First-principles data

- NbV2SnO8 (Immm): PET-OMat-S (machine-learned potential) (remark: doubtful: the cell and its end members may not have kept one structure) formation energy referenced to the Cmmm phases of VSnO₄ and NbVO₄ 26.76 meV/atom